Crystal & Symmetry & Functional & Result \\
\hline
rhombohedral Pb$_4$FeSb$_3$O$_{13}$ & R3m, no. 160 & r2SCAN+U & largest magnetic moment from the spin density integrated over an atomic sphere 4.05 Bohr magnetons \\
KIn2WF8 & C2/m & r2SCAN+U & largest magnetic moment from the spin density integrated over an atomic sphere 0.92 Bohr magnetons \\
cubic NbCoRuZn & F$\bar{4}$3m, no. 216 & r²SCAN & largest magnetic moment from the spin density integrated over an atomic sphere 0.95 Bohr magnetons \\
NiCN2 & P63/mmc & r²SCAN & largest magnetic moment from the spin density integrated over an atomic sphere 1.48 Bohr magnetons; mean spin-splitting energy over the uppermost 1 eV of the occupied bands 0.049 eV; mean spin-splitting energy over the first 1 eV of the unoccupied bands 0.027 eV; stabilization energy of the best altermagnetic state over the best competing magnetic state 20 meV per magnetic atom \\
tetragonal Rb$_2$FeSbF$_6$ & I4/mmm, no. 139 & r2SCAN+U & largest magnetic moment from the spin density integrated over an atomic sphere 3.38 Bohr magnetons \\
monoclinic SrCaNp$_2$O$_8$ & C2/m, no. 12 & r2SCAN+U & largest magnetic moment from the spin density integrated over an atomic sphere 0.99 Bohr magnetons \\
Rb2RuOs3O12 & R-3m & r²SCAN & largest magnetic moment from the spin density integrated over an atomic sphere 1.02 Bohr magnetons \\
Ti3VW & P-1 & r²SCAN & largest magnetic moment from the spin density integrated over an atomic sphere 1.36 Bohr magnetons \\